DFT results

| formula | functional | remark | minimum I–Pt distance for defect charge -1 [angstrom] | Bader (QTAIM) charge of the I atom, q = -1 [e] |
|---|---|---|---|---|
| Se-site I in free-standing 1T-PtSe2 single layer | HSE06 | such sites, shapes and spins missed their lab check | 2.70 | -0.19 |